Simulation summary

Compound, Space group, Functional, Remark, E_f [eV atom⁻¹], experiment
HfTiZnCu, P4mm, PET-OMat-S (machine-learned potential), -, -0.1, -
MgBeGe2As4, #82, TM, doubtful: it includes the strain energy of another functional's geometry, -0.2, -
KRb3Sr4BiAs3, #107, PET-OMat-S (machine-learned potential), -, -0.7, -
ScInCdSe3, Cmcm, HSE06, -, -1.1, -
ordered GaP0.4Sb0.6, #160, r2SCAN+rVV10, -, -0.2, -
beta-MoB2, -, r2SCAN-L, -, -0.4, "MoB2 (hexagonal, P6/mmm): formation enthalpy = -96.3 kJ/mol (298 K)"
Ti3Nb3Ir2 intermetallic, #155, GGA-PBEsol, -, -0.5, -
MgZn2C3N6, #12, PET-OMat-S (machine-learned potential), -, -0.3, -